Within r2SCAN meta-GGA, barium titanate (space group C2/m) is found to have a DOS effective mass md* of the conduction band of 4.6 mₑ, an effective density of states in the conduction band at 300 K of 2.4e+20 cm⁻³, an energy of the next conduction band above the lowest one of 0.09 eV, a hole mass of 3.4 mₑ, a hole DOS mass mdh of 6.1 mₑ and a valence band effective density of states Nv at 300 K of 3.8e+20 cm⁻³.